Calculated properties

L12 TiPd₃ (Pm-3m), -1.5% axial strain in the [111] direction by HSE06 => density of states N(E) averaged over approximately EF ± 0.2 eV 0.296 states/eV per atom, mean magnitude of the group velocity on the Fermi surface 3.199 10⁵ m/s, ΔE vs. the undeformed cell 3.186 meV/atom, uniaxial stress (tension positive) -4.617 GPa
NiAgPb₄ (P4/mmm) by OFR2 => density of states N(E) averaged over approximately EF ± 0.2 eV 0.531 states/eV per atom
Sr₂PtAu₃ (R-3m) by HSE06 => density of states N(E) averaged over approximately EF ± 0.2 eV 0.397 states/eV per atom
WPd3 (I4/mmm), at 10 GPa by LDA => density of states N(E) averaged over approximately EF ± 0.2 eV 0.641 states/eV per atom, mean magnitude of the group velocity on the Fermi surface 4.020 10⁵ m/s
InAl₅ (P4/mmm) by N12 => density of states N(E) averaged over approximately EF ± 0.2 eV 0.440 states/eV per atom, intraband plasma frequency ωp (isotropic average) 11.26 eV, ħω_p,ab 11.47 eV, bare c-axis plasma frequency ωp,c 10.84 eV, direction-averaged ρλ 5.661 10⁻¹⁶ Ω m², in-plane ρ0 × λ (⊥ c) 5.464 10⁻¹⁶ Ω m²
TiVCo2Sb2 (P-4m2) by BLYP => density of states N(E) averaged over approximately EF ± 0.2 eV 0.685 states/eV per atom, spin polarization near the Fermi level 93.43 %, highest spin magnetic moment among all atomic sites 1.273 μ_B
Sr2Au3Ge (R-3m), +0.75% biaxial strain in the (0001) plane by LDA => density of states N(E) averaged over approximately EF ± 0.2 eV 0.408 states/eV per atom
Pb₂FeNbO₆ (P4/mmm) by LDA+SOC => density of states N(E) averaged over approximately EF ± 0.2 eV 0.330 states/eV per atom, highest spin magnetic moment among all atomic sites 2.879 μ_B, maximum absolute local orbital moment 0.066 μ_B [experiment: PbFe0.5Nb0.5O3 (alloy, rhombohedral perovskite, R3): ordered moment = 2.55 μB (polycrystal, for Fe, 4.2 K, neutron diffraction)]
Ga₃Al₂Bi₅ (I-4m2) by vdW-DF2 => density of states N(E) averaged over approximately EF ± 0.2 eV 0.155 states/eV per atom
TiNbSiGe (Pmm2) by HSE06 (remark: doubtful) => density of states N(E) averaged over approximately EF ± 0.2 eV 0.417 states/eV per atom, mean magnitude of the group velocity on the Fermi surface 5.982 10⁵ m/s
LiTeF₆ (Fm-3m) by HSE06 => density of states N(E) averaged over approximately EF ± 0.2 eV 0.381 states/eV per atom
TiWCu (P4/nmm) by r2SCAN => density of states N(E) averaged over approximately EF ± 0.2 eV 0.480 states/eV per atom, intraband plasma frequency ωp (isotropic average) 4.430 eV, ħω_p,ab 4.867 eV, bare c-axis plasma frequency ωp,c 3.392 eV, direction-averaged ρλ 11.87 10⁻¹⁶ Ω m², in-plane ρ0 × λ (⊥ c) 9.999 10⁻¹⁶ Ω m²
gray antimony (Sb), shear strain of +2.25% between the [1-100] and [0001] directions by LDA => density of states N(E) averaged over approximately EF ± 0.2 eV 0.070 states/eV per atom, ΔE vs. the undeformed cell 1.783 meV/atom, τ_shear 0.844 GPa
ditantalum silicide (I4/mcm), (110) plane strained biaxially by +2.4%, remaining dimensions unchanged by r2SCAN => density of states N(E) averaged over approximately EF ± 0.2 eV 0.518 states/eV per atom, ΔE vs. the undeformed cell 29.22 meV/atom, average of the two in-plane principal stresses (tension taken as positive) 11.40 GPa
ScHf₃Nb₂ (P-62m), in the unit cell of ScHf₃Zr₂ by PBEsol => density of states N(E) averaged over approximately EF ± 0.2 eV 1.296 states/eV per atom, intraband plasma frequency ωp (isotropic average) 2.483 eV, ħω_p,ab 2.487 eV, bare c-axis plasma frequency ωp,c 2.477 eV, direction-averaged ρλ 17.32 10⁻¹⁶ Ω m², in-plane ρ0 × λ (⊥ c) 17.50 10⁻¹⁶ Ω m²
MgY₂Ag (P4mm) by r2SCAN => density of states N(E) averaged over approximately EF ± 0.2 eV 1.217 states/eV per atom, mean magnitude of the group velocity on the Fermi surface 2.573 10⁵ m/s, intraband plasma frequency ωp (isotropic average) 3.626 eV, ħω_p,ab 3.880 eV, bare c-axis plasma frequency ωp,c 3.057 eV, direction-averaged ρλ 12.16 10⁻¹⁶ Ω m²
AuSbAs (P3m1) by mBEEF => density of states N(E) averaged over approximately EF ± 0.2 eV 0.474 states/eV per atom
WNb3C3 (R3m) by HSE06 => density of states N(E) averaged over approximately EF ± 0.2 eV 0.295 states/eV per atom
CaNiSn₃ (I4mm) by LDA => density of states N(E) averaged over approximately EF ± 0.2 eV 0.316 states/eV per atom
Ba₂Au₄ZnGaIn₂ (C222), (001)-plane biaxial strain: +1% by HSE12s => density of states N(E) averaged over approximately EF ± 0.2 eV 0.488 states/eV per atom, ΔE vs. the undeformed cell 0.382 meV/atom, average of the two in-plane principal stresses (tension taken as positive) 0.269 GPa
Gd₃ScO (Pm-3m), (001) plane strained biaxially by +2.4%, remaining dimensions unchanged by HISS (remark: not the ground state) => density of states N(E) averaged over approximately EF ± 0.2 eV 0.387 states/eV per atom, spin polarization near the Fermi level 41.15 %, highest spin magnetic moment among all atomic sites 7.285 μ_B, ΔE vs. the undeformed cell 13.03 meV/atom, average of the two in-plane principal stresses (tension taken as positive) 3.357 GPa
Hf₄PbGe (I422) by optB88-vdW => density of states N(E) averaged over approximately EF ± 0.2 eV 0.422 states/eV per atom
Ta5Rh (C2/m) by r2SCAN => density of states N(E) averaged over approximately EF ± 0.2 eV 0.555 states/eV per atom
WMoSn (I4/mmm), +0.5% biaxial strain in the (001) plane by WC => density of states N(E) averaged over approximately EF ± 0.2 eV 0.360 states/eV per atom
Zr₄AuIn₃ (P4/mmm) by LDA => density of states N(E) averaged over approximately EF ± 0.2 eV 0.661 states/eV per atom
Hf₃S₂Se₃Te (P3m1) by optB88-vdW => density of states N(E) averaged over approximately EF ± 0.2 eV 0.190 states/eV per atom
TiCoSi (P4/nmm), P = 10 GPa by BEEF-vdW => density of states N(E) averaged over approximately EF ± 0.2 eV 0.820 states/eV per atom
MgRhSi (P-62m) by LDA => density of states N(E) averaged over approximately EF ± 0.2 eV 0.348 states/eV per atom
PtPd₃ (P-6m2) by HISS => density of states N(E) averaged over approximately EF ± 0.2 eV 1.201 states/eV per atom, mean magnitude of the group velocity on the Fermi surface 3.816 10⁵ m/s
beta-ZrSi (Cmcm), +3% biaxial strain in the (010) plane, other dimensions held by LAK => density of states N(E) averaged over approximately EF ± 0.2 eV 0.308 states/eV per atom
Nb₂Mo₄IrAl (Pm) by PBEsol => density of states N(E) averaged over approximately EF ± 0.2 eV 1.142 states/eV per atom, G_Hill 96.57 GPa, modulus of elasticity (Hill average) 256.1 GPa, isotropic Poisson ratio (VRH) 0.326, longitudinal acoustic velocity (polycrystalline average) 5.964 km s⁻¹, transverse elastic wave velocity in the polycrystal 3.031 km s⁻¹
AlB2-type hafnium diboride, (10-10)-plane biaxial strain: +2.25% by r2SCAN => density of states N(E) averaged over approximately EF ± 0.2 eV 0.093 states/eV per atom, ΔE vs. the undeformed cell 18.75 meV/atom, average of the two in-plane principal stresses (tension taken as positive) 12.94 GPa